Simulation summary

r²SCAN run on non-crystalline Co-Zr-B (15 at.% Zr and 7 at.% B, balance Co) (remark: a learned potential made the glass) finished: isochoric specific heat capacity from harmonic phonons at 100 K = 0.226 kJ/(kg K), isochoric specific heat capacity from harmonic phonons at 150 K = 0.300 kJ/(kg K), isochoric specific heat capacity from harmonic phonons at 200 K = 0.339 kJ/(kg K), isochoric specific heat capacity from harmonic phonons at 250 K = 0.362 kJ/(kg K), isochoric specific heat capacity from harmonic phonons at 300 K = 0.375 kJ/(kg K), isochoric specific heat capacity from harmonic phonons at 400 K = 0.390 kJ/(kg K)
r2SCAN+rVV10 run on glassy Se-As-Ga-Ge (23 at.% As, 23 at.% Ga and 21 at.% Ge, balance Se) (remark: a learned potential made the glass) finished: isochoric specific heat capacity from harmonic phonons at 500 K = 0.328 kJ/(kg K), isochoric specific heat capacity from harmonic phonons at 600 K = 0.330 kJ/(kg K)
r2SCAN+rVV10 run on glassy Te-Ge-Se (14 at.% Ge and 13 at.% Se, balance Te) (remark: a learned potential made the glass) finished: isochoric specific heat capacity from harmonic phonons at 100 K = 0.177 kJ/(kg K), isochoric specific heat capacity from harmonic phonons at 150 K = 0.197 kJ/(kg K), isochoric specific heat capacity from harmonic phonons at 200 K = 0.206 kJ/(kg K), isochoric specific heat capacity from harmonic phonons at 250 K = 0.211 kJ/(kg K), isochoric specific heat capacity from harmonic phonons at 300 K = 0.213 kJ/(kg K), isochoric specific heat capacity from harmonic phonons at 400 K = 0.216 kJ/(kg K)
r²SCAN run on non-crystalline Fe-B-Nb (13 at.% B and 10 at.% Nb, balance Fe) (remark: a learned potential made the glass) finished: isochoric specific heat capacity from harmonic phonons at 100 K = 0.227 kJ/(kg K), isochoric specific heat capacity from harmonic phonons at 150 K = 0.313 kJ/(kg K), isochoric specific heat capacity from harmonic phonons at 200 K = 0.361 kJ/(kg K), isochoric specific heat capacity from harmonic phonons at 250 K = 0.390 kJ/(kg K), isochoric specific heat capacity from harmonic phonons at 300 K = 0.409 kJ/(kg K), isochoric specific heat capacity from harmonic phonons at 400 K = 0.429 kJ/(kg K)
r2SCAN+rVV10 run on amorphous Si79Al21 oxynitride with 32% N (remark: a learned potential made the glass) finished: isochoric specific heat capacity from harmonic phonons at 100 K = 0.219 kJ/(kg K), isochoric specific heat capacity from harmonic phonons at 150 K = 0.376 kJ/(kg K), isochoric specific heat capacity from harmonic phonons at 200 K = 0.513 kJ/(kg K), isochoric specific heat capacity from harmonic phonons at 250 K = 0.630 kJ/(kg K), isochoric specific heat capacity from harmonic phonons at 300 K = 0.728 kJ/(kg K), isochoric specific heat capacity from harmonic phonons at 400 K = 0.876 kJ/(kg K)
r2SCAN+rVV10 run on glassy zirconium titanium yttrium oxide (Ti/(Zr+Ti+Y) = 0.22, Y/(Zr+Ti+Y) = 0.21) (remark: a learned potential made the glass) finished: isochoric specific heat capacity from harmonic phonons at 100 K = 0.189 kJ/(kg K), isochoric specific heat capacity from harmonic phonons at 150 K = 0.299 kJ/(kg K), isochoric specific heat capacity from harmonic phonons at 200 K = 0.384 kJ/(kg K), isochoric specific heat capacity from harmonic phonons at 250 K = 0.447 kJ/(kg K), isochoric specific heat capacity from harmonic phonons at 300 K = 0.492 kJ/(kg K), isochoric specific heat capacity from harmonic phonons at 400 K = 0.548 kJ/(kg K)
r²SCAN run on non-crystalline W-Cu (23 at.% Cu, balance W) (remark: a learned potential made the glass; some cells are partly ordered) finished: isochoric specific heat capacity from harmonic phonons at 100 K = 0.111 kJ/(kg K), isochoric specific heat capacity from harmonic phonons at 150 K = 0.134 kJ/(kg K), isochoric specific heat capacity from harmonic phonons at 200 K = 0.144 kJ/(kg K), isochoric specific heat capacity from harmonic phonons at 250 K = 0.149 kJ/(kg K), isochoric specific heat capacity from harmonic phonons at 300 K = 0.152 kJ/(kg K), isochoric specific heat capacity from harmonic phonons at 400 K = 0.156 kJ/(kg K)
r2SCAN+rVV10 run on glassy SiTe2S (remark: a learned potential made the glass) finished: isochoric specific heat capacity from harmonic phonons at 100 K = 0.193 kJ/(kg K), isochoric specific heat capacity from harmonic phonons at 150 K = 0.232 kJ/(kg K), isochoric specific heat capacity from harmonic phonons at 200 K = 0.257 kJ/(kg K), isochoric specific heat capacity from harmonic phonons at 250 K = 0.273 kJ/(kg K), isochoric specific heat capacity from harmonic phonons at 300 K = 0.284 kJ/(kg K), isochoric specific heat capacity from harmonic phonons at 400 K = 0.297 kJ/(kg K)
r2SCAN+rVV10 run on glassy silicon aluminum titanium oxide (Al/(Si+Al+Ti) = 0.16, Ti/(Si+Al+Ti) = 0.15) (remark: a learned potential made the glass) finished: isochoric specific heat capacity from harmonic phonons at 100 K = 0.262 kJ/(kg K), isochoric specific heat capacity from harmonic phonons at 150 K = 0.411 kJ/(kg K), isochoric specific heat capacity from harmonic phonons at 200 K = 0.537 kJ/(kg K), isochoric specific heat capacity from harmonic phonons at 250 K = 0.641 kJ/(kg K), isochoric specific heat capacity from harmonic phonons at 300 K = 0.728 kJ/(kg K), isochoric specific heat capacity from harmonic phonons at 400 K = 0.858 kJ/(kg K)
r2SCAN+rVV10 run on glassy silicon lanthanum aluminum oxide (La/(Si+La+Al) = 0.2, Al/(Si+La+Al) = 0.13) (remark: a learned potential made the glass) finished: isochoric specific heat capacity from harmonic phonons at 100 K = 0.226 kJ/(kg K), isochoric specific heat capacity from harmonic phonons at 150 K = 0.339 kJ/(kg K), isochoric specific heat capacity from harmonic phonons at 200 K = 0.431 kJ/(kg K), isochoric specific heat capacity from harmonic phonons at 250 K = 0.507 kJ/(kg K), isochoric specific heat capacity from harmonic phonons at 300 K = 0.569 kJ/(kg K), isochoric specific heat capacity from harmonic phonons at 400 K = 0.662 kJ/(kg K)
r2SCAN+rVV10 run on glassy silicon aluminum boron magnesium oxide (Al/(Si+Al+B+Mg) = 0.28, B/(Si+Al+B+Mg) = 0.2, Mg/(Si+Al+B+Mg) = 0.17) (remark: a learned potential made the glass) finished: isochoric specific heat capacity from harmonic phonons at 100 K = 0.275 kJ/(kg K), isochoric specific heat capacity from harmonic phonons at 150 K = 0.442 kJ/(kg K), isochoric specific heat capacity from harmonic phonons at 200 K = 0.583 kJ/(kg K), isochoric specific heat capacity from harmonic phonons at 250 K = 0.701 kJ/(kg K), isochoric specific heat capacity from harmonic phonons at 300 K = 0.798 kJ/(kg K), isochoric specific heat capacity from harmonic phonons at 400 K = 0.943 kJ/(kg K)
r2SCAN+rVV10 run on amorphous B69N31 at 2.935 g/cm³ (remark: a learned potential made the glass) finished: isochoric specific heat capacity from harmonic phonons at 100 K = 0.100 kJ/(kg K), isochoric specific heat capacity from harmonic phonons at 150 K = 0.267 kJ/(kg K), isochoric specific heat capacity from harmonic phonons at 200 K = 0.475 kJ/(kg K), isochoric specific heat capacity from harmonic phonons at 250 K = 0.690 kJ/(kg K), isochoric specific heat capacity from harmonic phonons at 300 K = 0.890 kJ/(kg K), isochoric specific heat capacity from harmonic phonons at 400 K = 1.22 kJ/(kg K)
r2SCAN+rVV10 run on amorphous GeSb2Te4 (remark: a learned potential made the glass) finished: isochoric specific heat capacity from harmonic phonons at 100 K = 0.176 kJ/(kg K), isochoric specific heat capacity from harmonic phonons at 150 K = 0.194 kJ/(kg K), isochoric specific heat capacity from harmonic phonons at 200 K = 0.201 kJ/(kg K), isochoric specific heat capacity from harmonic phonons at 250 K = 0.205 kJ/(kg K), isochoric specific heat capacity from harmonic phonons at 300 K = 0.207 kJ/(kg K), isochoric specific heat capacity from harmonic phonons at 400 K = 0.209 kJ/(kg K)
r2SCAN+rVV10 run on amorphous Al93Hf7 oxide (remark: a learned potential made the glass) finished: isochoric specific heat capacity from harmonic phonons at 100 K = 0.190 kJ/(kg K), isochoric specific heat capacity from harmonic phonons at 150 K = 0.335 kJ/(kg K), isochoric specific heat capacity from harmonic phonons at 200 K = 0.466 kJ/(kg K), isochoric specific heat capacity from harmonic phonons at 250 K = 0.573 kJ/(kg K), isochoric specific heat capacity from harmonic phonons at 300 K = 0.658 kJ/(kg K), isochoric specific heat capacity from harmonic phonons at 400 K = 0.775 kJ/(kg K)
r2SCAN+rVV10 run on glassy SiYON (29.2 at.% Si, 10.8 at.% Y, 31.2 at.% O and 28.8 at.% N) (remark: a learned potential made the glass) finished: isochoric specific heat capacity from harmonic phonons at 100 K = 0.194 kJ/(kg K), isochoric specific heat capacity from harmonic phonons at 150 K = 0.315 kJ/(kg K), isochoric specific heat capacity from harmonic phonons at 200 K = 0.420 kJ/(kg K), isochoric specific heat capacity from harmonic phonons at 250 K = 0.507 kJ/(kg K), isochoric specific heat capacity from harmonic phonons at 300 K = 0.579 kJ/(kg K), isochoric specific heat capacity from harmonic phonons at 400 K = 0.684 kJ/(kg K)
r2SCAN+rVV10 run on glassy HfLaSiON (20.3 at.% Hf, 15.8 at.% La, 4.5 at.% Si, 31.5 at.% O and 27.9 at.% N) (remark: a learned potential made the glass) finished: isochoric specific heat capacity from harmonic phonons at 100 K = 0.133 kJ/(kg K), isochoric specific heat capacity from harmonic phonons at 150 K = 0.187 kJ/(kg K), isochoric specific heat capacity from harmonic phonons at 200 K = 0.228 kJ/(kg K), isochoric specific heat capacity from harmonic phonons at 250 K = 0.259 kJ/(kg K), isochoric specific heat capacity from harmonic phonons at 300 K = 0.281 kJ/(kg K), isochoric specific heat capacity from harmonic phonons at 400 K = 0.310 kJ/(kg K)